Calculated properties

r2SCAN run on BaBi2O12Si3Te (P213), temperature: 300 finished: highest directional κ_L at room temperature (r2SCAN) = 1.64 W m⁻¹ K⁻¹, isotope-pure κ_ph at room temperature, averaged over directions (BTE, r2SCAN) = 1.64 W m⁻¹ K⁻¹, relative weight of four-phonon processes in the scattering of heat-conducting phonons at room temperature (r2SCAN Boltzmann transport) = 11.2 %, cutoff MFP giving half of the total lattice thermal conductivity at room temperature by the BTE with the r2SCAN meta-GGA = 63.2 nm, lattice thermal conductivity along the a axis at room temperature from the Boltzmann transport equation with r2SCAN = 1.64 W m⁻¹ K⁻¹, r2SCAN lattice thermal conductivity κ_L in the b direction at room temperature from the phonon Boltzmann equation = 1.64 W m⁻¹ K⁻¹
r2SCAN run on Ca2CrO12Re2 (C2/c), temperature: 300 finished: highest directional κ_L at room temperature (r2SCAN) = 1.15 W m⁻¹ K⁻¹, isotope-pure κ_ph at room temperature, averaged over directions (BTE, r2SCAN) = 1.08 W m⁻¹ K⁻¹, relative weight of four-phonon processes in the scattering of heat-conducting phonons at room temperature (r2SCAN Boltzmann transport) = 9.6 %, cutoff MFP giving half of the total lattice thermal conductivity at room temperature by the BTE with the r2SCAN meta-GGA = 10.4 nm, lattice thermal conductivity along the a axis at room temperature from the Boltzmann transport equation with r2SCAN = 1.06 W m⁻¹ K⁻¹, r2SCAN lattice thermal conductivity κ_L in the b direction at room temperature from the phonon Boltzmann equation = 1.03 W m⁻¹ K⁻¹
r2SCAN run on B2LaO6Y (P21/c), temperature: 300 finished: highest directional κ_L at room temperature (r2SCAN) = 1.84 W m⁻¹ K⁻¹, isotope-pure κ_ph at room temperature, averaged over directions (BTE, r2SCAN) = 1.92 W m⁻¹ K⁻¹, relative weight of four-phonon processes in the scattering of heat-conducting phonons at room temperature (r2SCAN Boltzmann transport) = 14.5 %, cutoff MFP giving half of the total lattice thermal conductivity at room temperature by the BTE with the r2SCAN meta-GGA = 9.4 nm, lattice thermal conductivity along the a axis at room temperature from the Boltzmann transport equation with r2SCAN = 1.84 W m⁻¹ K⁻¹, r2SCAN lattice thermal conductivity κ_L in the b direction at room temperature from the phonon Boltzmann equation = 1.76 W m⁻¹ K⁻¹